DFT results

| Crystal | Symmetry | Method | Result |
|---|---|---|---|
| V5Mn4Ga | P4/mmm | DFT (r2SCAN) | max. atomic-sphere spin moment ms 2.77 Bohr magnetons |
| Nb5Si3B | P63/mcm | DFT (r2SCAN) | partial DOS of Nb 4d states at EF per eV and Nb atom 0.70; partial DOS of Si 3p states at EF per eV and Si atom 0.098; partial DOS of B 2p states at EF per eV and B atom 0.13 |